Calculated properties

## ordered Zn0.5Cd0.5Se0.5Te0.25S0.25 (space group P1)
DFT (PBEsol) results
remark: doubtful
static relative permittivity: 11

## CsRb2BiF6 (space group R3), +1% biaxial (0001) strain at constant perpendicular cell length
DFT (PBEsol) results
static relative permittivity: 7

## AuInS2 (space group R-3m)
DFT (PBEsol) results
remark: doubtful
static relative permittivity: 12

## dicalcium pyrophosphate (space group C2/m)
DFT (PBEsol) results
static relative permittivity: 8
observed: Ca2P2O7 (α, P21/c): static permittivity 7.8 (ceramic, microwave frequency)

## ordered Mg0.5Zn0.5S (space group Cm)
r2SCAN meta-GGA results
static relative permittivity: 7

## ordered Cs0.5Rb0.5LiZnO2 (space group C222), uniaxial strain ∥ [001]: +2%
r2SCAN+D3(BJ)-ATM results
static relative permittivity: 13

## SrMg5Sb4 (space group P-3m1)
DFT (PBEsol) results
remark: doubtful
static relative permittivity: 22

## MgTeO4 (space group I-4)
DFT (PBEsol) results
static relative permittivity: 4

## ordered Na3AlAs0.5P1.5 (space group Cm)
DFT (PBEsol) results
static relative permittivity: 17

## YCd2SbO6 (space group R3)
DFT (PBEsol) results
static relative permittivity: 17

## zinc-blende beryllium selenide, +1% (001) biaxial strain
DFT-LDA results
static relative permittivity: 8

## K3Ta2AsO9 (space group P-3m1)
DFT (PBEsol) results
static relative permittivity: 42

## α-dimagnesium tricarbide, -1.2% (001) biaxial strain
r2SCAN meta-GGA results
static relative permittivity: 10

## TiO2(B) (space group C2/m), -0.5% uniaxial strain along [010]
r2SCAN meta-GGA results
static relative permittivity: 29
observed: unstrained TiO2 (phase not stated): static permittivity 96 (polycrystal, 298 K, at 1 MHz)

## K3VO4 (space group I-42m), +1% biaxial strain in the (001) plane
r2SCAN meta-GGA results
static relative permittivity: 6

## CdZn2SSe2 (space group Cm), uniaxial strain ∥ [100]: +3%
r2SCAN meta-GGA results
static relative permittivity: 10